Computed values

We ran r²SCAN on ZrHf3P4O2 (space group Amm2) and found that its heat of formation is -1.73 eV per atom.
When YGeNO2 (space group Imma) is calculated with r²SCAN, the cell volume per atom is 10.8 Å³/atom.